Simulation summary

Formula, Case, Theory, Remark, Shift in Hf 4f core-electron binding energy (CEBE) on going from HfF4 gas (vacuum-level zero) to the solid (Fermi-level zero) [eV]
TiN(001)/a-HfO2/TiN(001) stack, Hf atom (bonded to 7 O at 2.08 to 2.83 Å; 2.3 Å from the defect's centre; 3.0 Å into the amorphous HfO2 from the electrode's outer plane) at an O vacancy (4.3 Å into the amorphous HfO2 from the electrode's outer plane) in a stack, PBEsol ΔSCF on r2SCAN geometries, "atoms' shifts narrowly missed their lab check; one small model of the interface; the stack has a lower, rebuilt form; a final state screened by an electron from the metal, up to 1 eV under the poorly screened one; the oxide's binding energies are probably too high", -8.17
m-phase HfO2(001) contacted on both sides by Ti3AlC(001), Hf atom (bonded to 6 O at 2.01 to 2.49 Å and 1 Al at 3.08 Å; 2.8 Å into the monoclinic HfO2(001) from the electrode's outer plane) in a stack, r2SCAN ΔSCF, "atoms' shifts narrowly missed their lab check; one small model of the interface; the stack's own moments are left out; a final state screened by an electron from the metal, up to 1 eV under the poorly screened one; the oxide's binding energies are probably too high", -8.53